Calculated properties

Task: estimate the HISS result for O-vacancy defect near the interface of an amorphous HfO2 film on amorphous Al2O3 (distance from interface 1 into the amorphous Al2O3: 5.0 Å) (remark: one site in one model; a metastable level in HSE06; includes a wider rearrangement of the stack; an unsure charge correction; the same calculation in HSE06 missed its lab check).
Answer: (+1/0) charge transition level above the VBM of amorphous HfO2 3.99 eV

Q: What does TASK give for a Ga vacancy near the interface of pseudomorphic Al0.5Ga0.5N on GaN(0001) (1.6 Å into the Al0.5Ga0.5N from interface 1, the Ga face, (0001), of GaN against Al0.5Ga0.5N, at a site bonded to 4 N) (remark: one site in one model; one charge is only metastable; the defect moves or rebonds away from this site; a broken-symmetry spin state; the same calculation in HSE06 missed its lab check)?
A: The Fermi level position above the GaN VBM where the stable charge state changes between +2 and +1 is -0.41 eV.

Q: What does r²SCAN ΔSCF give for a W atom (bonded to 1 H at 1.81 Å and 8 W at 2.64 to 3.33 Å; bonded to the added H; in the electrode's outer plane that the polarization points away from) at interstitial H (1.5 Å into the orthorhombic Hf0.5Zr0.5O2 from the electrode's outer plane that the polarization points away from) in a stack of orthorhombic Hf0.5Zr0.5O2 MIM structure with W(001) electrodes (remark: atoms' shifts narrowly missed their lab check; one small model of the interface)?
A: The Fermi-level-referenced W 4f7/2 binding energy (calibrated with one measured line) is 30.69 eV and the W 4f core-level shift relative to the mean binding energy inside the defect-free electrode is -0.27 eV.

Q: What does DD-r²SCAN give for Re_Al in AlN (total magnetic moment 2 μB for q = +2 and 1 μB for q = +1) (remark: such barriers missed their lab check, and real ones can be far lower)?
A: The classical barrier to hole trapping by the defect in charge state +1, from configuration-coordinate curves is 1.76 eV and the Marcus barrier for valence-band hole capture by the +1 charge state is 1.40 eV.

Task: estimate the optB88-vdW on rev-vdW-DF2 geometries result for an ordered monolayer of the alkyne C14H26 (R-C≡CH → RCC* + ½ H2, R = dodecyl) on bare NiAl(110) (3.46 molecules per nm², 2 per cell) (remark: not checked against measurements).
Answer: energy change per molecule on reaction of the gas with the uncoated surface (negative if energy is released) -2.35 eV

Q: What does r²SCAN ΔSCF on r²SCAN+rVV10 geometries give for an F atom (bonded to Ti of the surface; one of 2 alike) of reacted F2 (split into 2 × F (on Ti)) on hydroxylated anatase TiO2(001), with 4.7 terminal OH per nm² (coverage 0.78 per nm²) (remark: not checked against measurements; the real surface's full reconstruction is left out; other products may be lower)?
A: The chemical shift ΔEb of the fluorine 1s binding energy relative to fluorine bonded to fluorine in F2 vapour is -7.10 eV, the initial-state contribution to the F 1s core-level shift relative to F bonded to F in gas-phase F2 is -3.53 eV and the ΔBE_final-state(F 1s) relative to F bonded to F in F2(g) is -3.57 eV.

Task: estimate the ωB97M-V/SMD//B3LYP-D4 result for the breaking of the Si-Ge bond in a cluster model of SiGe, Si(GeH3)(OH)2-GeH3, on reaction with HF in the aqueous phase (extra explicit waters: 2, etchant: 1 M, mechanism: associative, path: alternative to the lowest found) (remark: this method missed its lab check; ωB97M-V's barriers for Ge and SiGe are far above those from measured etch rates).
Answer: Gibbs free energy barrier at 25 °C (largest rise from the reactants or any preceding minimum) 69.9 kJ/mol

Q: What does optB88-vdW//rev-vdW-DF2 give for the conversion of adsorbed CH3CH2I to adsorbed CH3CHI plus adsorbed hydrogen on Ru(0001) covered beforehand by 1.3 COD per nm² (1.59 nm² cell, cod: 1,5-cyclooctadiene) (remark: the same calculation in rev-vdW-DF2 missed its lab check on clean surfaces' barriers; a lower path, on which other bonds change too, may exist; a reactant or product has no intact minimum; the clean surface's cell may differ in width; the clean surface's value is doubtful; further bonds break past the saddle)?
A: The ΔΔE_TS (covered − clean, each vs. gas phase) is 0.91 eV.

Q: What does r²SCAN+rVV10 give for wurtzite GaN with Sr on 16.7% of the cation sites and Sn on 16.7% of the cation sites (stress-free, one quasi-random Ga32Sr8Sn8N48 cell, uniform polarization reversal through the layered hexagonal structure) (remark: this method missed its lab check; real films switch at far lower fields)?
A: The Ec (intrinsic, max. path slope, forward) is 35.5 MV/cm and the intrinsic Ec from the steepest slope of the path (backward) is 32.8 MV/cm.

Q: What does LAK on r²SCAN geometries give for Te-site-doped CdTe (F-43m) with 2.3×10²⁰ Cl atoms per cm³ (1.56% of that sublattice) (periodically repeated neutral impurity, at the pure host's r2SCAN+rVV10 lattice constants, SOC not included) (remark: not checked against measurements)?
A: The penetration of the Fermi level into the rigid conduction band of the undoped host filled with as many electrons is 0.747 eV and the Fermi-level density of states N(EF) for the same number of electrons in rigid host bands is 7.1e+20 per eV per cm³.

Task: estimate the r²SCAN+rVV10 result for a surface Si atom (bonded to 2 Si and Ge, and to Cl of the adsorbate; 0.7 Å below the adsorbate-free surface's top heavy atom) beside intact adsorbed ZrCl4 on bare Si0.5Ge0.5(100), with buckled dimers (p(2×2)) (coverage 0.82 per nm²) (remark: one random arrangement of the alloy).
Answer: shortest Si–Si bond length 2.34 angstrom, maximum Si–Si bond length 2.35 angstrom, silicon–germanium bond length 2.47 angstrom and interatomic distance of the Si-Cl bond (substrate to adsorbate) 2.26 angstrom

Q: What does HSE06 give for Cl on O's site in amorphous In-Ga-Zn oxide (In:Ga:Zn = 1:4:1) (mean over sites) (remark: a learned potential made the glass; not checked against measurements; some of its traps are shallow in r2SCAN, and may ionise in a larger cell)?
A: The (+1/-1) charge transition level below the CBM is -0.48 eV.

Q: What does DD-PBE0 on HSE06 geometries give for the Fe_Ga-Al_Ga complex in monoclinic Ga2O3 (charge +1, spin 2, on the Ga site with 6 O at a mean 2.00 Å and the Ga site with 6 O at a mean 2.00 Å, about C1 symmetry, nucleus: O with 1 Fe at 1.86 Å, 1 Ga at 1.90 Å and 1 Al at 1.99 Å, 1.86 Å from the atom with the most spin) (remark: the ground state is unsure; the sign means little, as η is near 1)?
A: The ¹⁷O CQ is 5.83 MHz.

Q: What does r²SCAN+rVV10 give for an unsupported orthorhombic GeO2(100) film (α-PbO2 type, Pbcn, 12 cation layers) (indices in the a, b, c = 4.3, 5.3, 4.8 Å setting, adsorbate-free) (remark: not checked against measurements)?
A: The diagonal component of the surface stress tensor along the 4.77 Å cell edge (tension positive) is -4.53 N/m, the surface stress f⊥ (perpendicular to the 4.77 Å cell edge, positive for tension) is -1.93 N/m and the magnitude of the surface shear stress along the 4.77 Å cell edge is 0.00 N/m.

Task: estimate the G0W0@ωB97X-D3(BJ)//ωB97X-D3(BJ) result for gaseous IrO2H2 (name: dihydridodioxoiridium) (remark: not checked against measurements).
Answer: BE of occupied level 7 (levels counted from the highest, degeneracies grouped) 13.2 eV, BE of occupied level 8 (levels counted from the highest, degeneracies grouped) 13.8 eV, BE of occupied level 9 (levels counted from the highest, degeneracies grouped) 14.5 eV, BE of occupied level 10 (levels counted from the highest, degeneracies grouped) 15.0 eV, BE of occupied level 11 (levels counted from the highest, degeneracies grouped) 15.5 eV and BE of occupied level 12 (levels counted from the highest, degeneracies grouped) 15.7 eV

Q: What does DD-PBE0 + transition-state theory with r²SCAN prefactors give for H_i defect in amorphous In-Si-Zn oxide, cation ratio In:Si:Zn = 3:1:2 (145-atom model no. 5) (remark: a learned potential made the glass; the activation energy is too high, to judge by measurements on In-Ga-Zn oxides)?
A: The common logarithm of the defect's diffusion coefficient in cm² s⁻¹, charge state +1, 100 °C is -17.3, the common logarithm of the defect's diffusion coefficient in cm² s⁻¹, charge state +1, 200 °C is -13.9, the common logarithm of the defect's diffusion coefficient in cm² s⁻¹, charge state +1, 300 °C is -11.7 and the common logarithm of the defect's diffusion coefficient in cm² s⁻¹, charge state +1, 400 °C is -10.2.

Task: estimate the HSE06 ΔSCF on r²SCAN+rVV10 geometries result for a C atom (bonded to 2 F and C; C-F 1.30 Å, C-C 1.33 Å) of intact adsorbed hexafluorobutadiene on amorphous Al2O3 with 7.2 F per nm² (coverage 0.90 per nm²) (remark: not checked against measurements; one small patch, and a learned potential made the glass; the surface is metastable, as it has a lower form).
Answer: BE(C 1s) − BE(C 1s, C bonded to 2 F and C in C4F6 gas) 0.80 eV

Q: What does r²SCAN+rVV10 give for the reaction Si-O + H2S → Si-SH + H-O of one molecule with one Si-O bond in p-OSG (SiCOH) with 2 CH3 per 3 Si (cell composition Si27C18O45H54) (for one 1.61 Å Si–O bond chosen for its low-energy transition state, attacked Si coordinated by 4 O, leaving O by 2 Si, Si–O–Si angle 146°) (remark: the glass is a bond-switching model; rough, as the saddle's unstable mode wasn't resolved)?
A: The zero-point energy correction to the transition-state energy relative to the free gas and the empty glass is 0.10 eV.

Q: What does r²SCAN+rVV10 give for the reaction O-H* + SiH2Me2 → O-SiHMe2* + H2 (first ligand exchange) on α-cristobalite SiO2(101) with 4.9 single silanols per nm² (1.63 nm² cell)?
A: The top of the slab's occupied states referenced to vacuum before the step is -8.31 eV, the slab LUMO energy relative to vacuum before the reaction step is -1.59 eV and the surface-normal dipole of the simulation cell at the TS minus that of the surface before reaction (positive outwards) is 0.19 e Å.

Task: estimate the RPBE//rev-vdW-DF2 result for AlI3 adsorbed on Al/Co-terminated CoAl(110) precovered with 3.3 PF3 per nm² (0.91 nm² cell) (remark: the same calculation in rev-vdW-DF2 missed its lab check on clean surfaces; an adsorbed state may be short-lived; an adsorbate has partly split; it may split as it lands; a ligand has nearly left the adsorbed molecule).
Answer: change in adsorption energy relative to the clean surface (positive = weaker binding) 2.11 eV

Task: estimate the LAK on r²SCAN geometries result for an O atom (bonded to 1 In, 2 Ga and 1 Zn at 1.85 to 2.21 Å) in In-Ga-Zn oxide (amorphous, 3:2:1 metal atomic ratio) (defect-free, melt-quenched sample 6) (remark: such values missed their lab check; a learned potential made the glass).
Answer: ¹⁷O quadrupole coupling C_Q (eQV_zz/h) 2.58 MHz

Q: What does optB88-vdW//rev-vdW-DF2 give for the reaction HI* → H* + I* on Mo(110) precovered with 1.7 C6H6 per nm² (1.75 nm² cell) (remark: not checked against measurements)?
A: The reaction energy E_rxn, non-interacting separate adsorbates is -2.50 eV.

Q: What does optB88-vdW on rev-vdW-DF2 geometries give for an ordered monolayer of the amine C10H6F17N (R-NH2 → RNH2*, R = 1H,1H,2H,2H-perfluorodecyl) on clean θ-TaN(0001) (Ta-terminated) (3.36 molecules/nm², 1 per cell) (remark: not checked against measurements; the uncoated surface has a lower, rebuilt form)?
A: The energy change per molecule on reaction of the gas with the uncoated surface (negative if energy is released) is -2.39 eV.

Q: What does r²SCAN give for As grain-boundary diffusion in fcc Rh along the Σ5 (210)[001] symmetric tilt boundary (remark: this method missed its lab check)?
A: The segregation energy relative to the most stable site in bulk Rh (negative = favourable) is -1.28 eV.